Computed values

| Compound | Space group | Method | Net moment [μB/atom] |
|---|---|---|---|
| NaSi2BO6 | No. 1 | DFT (r2SCAN) | 0.00 |
| LuY2P3 | No. 164 | DFT-PBE | 0.00 |
| ordered PdTe0.5Se1.5 | No. 1 | r2SCAN+rVV10 | 0.00 |
| K2HgPdF6 | Fm-3m | hybrid DFT (HSE06) | 0.00 |
| Mg4Bi3 | No. 194 | DFT-PBE | 0.00 |
| NaAlP8 | No. 5 | r2SCAN+rVV10 | 0.00 |
| CsRb2K2Br5 | No. 71 | DFT (r2SCAN) | 0.00 |
| CsVN2 | Fd-3m | r2SCAN+rVV10 | 0.00 |
| CuFeCl4 | No. 112 | DFT-PBE | 0.00 |
| Pt2P | No. 139 | DFT-PBE | 0.00 |
| KNO3 | P31 | DFT-PBE | 0.00 |
| NaMgCrF6 | No. 5 | r2SCAN+U | 0.00 |
| SrMnF4 | No. 36 | DFT-PBE | 0.00 |
| K2GeF6 | P-3m1 | r2SCAN0 | 0.00 |
| La2Co3O2Se4 | No. 115 | DFT (r2SCAN) | 0.00 |
| KCr2H7 | Amm2 | DFT (r2SCAN) | 0.00 |